Calculations on MnFe6Co in Amm2 with r2SCAN+rVV10 yield an average DOS within approximately ±0.4 eV of the Fermi level of 0.777 states/eV per atom, a spin polarization near the Fermi level of 9.02 % and a largest local magnetic moment (spin contribution) of 2.686 μB.
Calculations on Ti2AgLi in P4mm with GGA-PBE yield an average DOS within approximately ±0.4 eV of the Fermi level of 0.624 states/eV per atom and a highest Γ-point phonon frequency of the simulation cell of 335.2 cm-1.
Calculations on MoWN2 in P-6m2 (2:2 superlattice) with GGA-PBE yield an average DOS within approximately ±0.4 eV of the Fermi level of 0.463 states/eV per atom.
With r²SCAN, we obtain for MnCoAs in F-43m (remark: doubtful) an average DOS within approximately ±0.4 eV of the Fermi level of 0.490 states/eV per atom, a spin polarization near the Fermi level of 82.94 % and a largest local magnetic moment (spin contribution) of 3.579 μB.
Calculations on Ag5CuInSn in Pm (2:2 superlattice) with GGA-PBE yield an average DOS within approximately ±0.4 eV of the Fermi level of 0.285 states/eV per atom.
With DFT-LDA, we obtain for NbMoS4 in P-6m2 (remark: doubtful) an average DOS within approximately ±0.4 eV of the Fermi level of 0.359 states/eV per atom.
With vdW-DF-cx, we obtain for MoVS4 in P-6m2 an average DOS within approximately ±0.4 eV of the Fermi level of 0.354 states/eV per atom, a spin polarization near the Fermi level of -10.19 % and a largest local magnetic moment (spin contribution) of 0.472 μB.
Calculations on AuAgInSn in P2/m (2:2 superlattice) with GGA-PBEsol yield an average DOS within approximately ±0.4 eV of the Fermi level of 0.354 states/eV per atom.
With DFT-LDA, we obtain for PdCoSi2 in Pmmn an average DOS within approximately ±0.4 eV of the Fermi level of 0.443 states/eV per atom, a spin polarization near the Fermi level of -17.17 % and a largest local magnetic moment (spin contribution) of 0.288 μB.
Calculations on BaSrMoWO6 in P4mm (1:1 superlattice) with PW91 yield an average DOS within approximately ±0.4 eV of the Fermi level of 0.355 states/eV per atom.
Calculations on MnCuCdAl in P4mm with r²SCAN yield an average DOS within approximately ±0.4 eV of the Fermi level of 0.384 states/eV per atom, a spin polarization near the Fermi level of -20.60 % and a largest local magnetic moment (spin contribution) of 3.197 μB.
Calculations on Al2AsP in Pmmm (3 + 3 superlattice) with GGA-PBEsol yield an average DOS within approximately ±0.4 eV of the Fermi level of 0.329 states/eV per atom.
Calculations on CoRhNi2Cu2 in Pmm2 (1:1 superlattice) with r²SCAN yield an average DOS within approximately ±0.4 eV of the Fermi level of 0.886 states/eV per atom, a spin polarization near the Fermi level of -57.00 % and a largest local magnetic moment (spin contribution) of 2.023 μB.
Calculations on V3Mn3Pb2 in P-6m2 with GGA-PBE yield an average DOS within approximately ±0.4 eV of the Fermi level of 0.822 states/eV per atom, a spin polarization near the Fermi level of 22.66 % and a largest local magnetic moment (spin contribution) of 1.268 μB.
With GGA-PBE, we obtain for face-centered cubic platinum (remark: doubtful) an average DOS within approximately ±0.4 eV of the Fermi level of 1.554 states/eV per atom.
With GGA-PBE, we obtain for Sr2NbTiO6 in P4/mmm an average DOS within approximately ±0.4 eV of the Fermi level of 0.194 states/eV per atom.
Calculations on InGaNAs in Pmm2 with SCAN yield an average DOS within approximately ±0.4 eV of the Fermi level of 0.199 states/eV per atom.
With GGA-PBE, we obtain for Hf3Ta3Ti2 in Pmma (2:2 superlattice) an average DOS within approximately ±0.4 eV of the Fermi level of 1.694 states/eV per atom.
Calculations on TiVSiGe in Pmmn (1:1 superlattice) with WC yield an average DOS within approximately ±0.4 eV of the Fermi level of 0.647 states/eV per atom.
Calculations on HfTiSe2TeS in P3m1 (2:2 superlattice) with DFT-LDA (remark: doubtful) yield an average DOS within approximately ±0.4 eV of the Fermi level of 0.310 states/eV per atom.
With GGA-PBEsol, we obtain for VCr in Pm-3m (1 + 1 superlattice) an average DOS within approximately ±0.4 eV of the Fermi level of 0.878 states/eV per atom, an intraband plasma frequency ω_p (isotropic average) of 7.506 eV and a direction-averaged ρλ of 5.617 10⁻¹⁶ Ω m².
Calculations on ScVSiGe in P2_1 (2:2 superlattice) with WC yield an average DOS within approximately ±0.4 eV of the Fermi level of 0.604 states/eV per atom.
With r2SCAN+D3(BJ), we obtain for SnPbCSi in Pm (4:4 superlattice) an average DOS within approximately ±0.4 eV of the Fermi level of 0.160 states/eV per atom.
With GGA-PBEsol, we obtain for Ga2Al2SiCO2 in P3m1 (1:1 superlattice) an average DOS within approximately ±0.4 eV of the Fermi level of 0.260 states/eV per atom.
Calculations on Ta3Ti in Cmmm with RPBE yield an average DOS within approximately ±0.4 eV of the Fermi level of 1.544 states/eV per atom.
With GGA-PBEsol, we obtain for Co2Pt2CuNi in Pmm2 (1:1 superlattice) (remark: doubtful: the average over energy may be far from the value at the Fermi level itself, and can even change the other way) an average DOS within approximately ±0.4 eV of the Fermi level of 1.056 states/eV per atom.
Calculations on CoNiCu2 in P4mm with SCAN yield an average DOS within approximately ±0.4 eV of the Fermi level of 0.732 states/eV per atom, a spin polarization near the Fermi level of -60.16 % and a largest local magnetic moment (spin contribution) of 1.974 μB.
With SCAN, we obtain for HfTi in P-6m2 (3:3 superlattice) an average DOS within approximately ±0.4 eV of the Fermi level of 0.989 states/eV per atom.
Calculations on PbSiSn2 in R3m with GGA-PBEsol yield an average DOS within approximately ±0.4 eV of the Fermi level of 0.197 states/eV per atom.
Calculations on MnCdSn2N2P2 in P3m1 (1 + 1 superlattice) with GGA-PBEsol yield an average DOS within approximately ±0.4 eV of the Fermi level of 0.445 states/eV per atom, a spin polarization near the Fermi level of -0.38 % and a largest local magnetic moment (spin contribution) of 1.929 μB.
With r²SCAN, we obtain for Cd2BiCl in P-6m2 (remark: doubtful) an average DOS within approximately ±0.4 eV of the Fermi level of 0.214 states/eV per atom.
With GGA-PBEsol, we obtain for antiperovskite Ti3AlC an average DOS within approximately ±0.4 eV of the Fermi level of 0.643 states/eV per atom.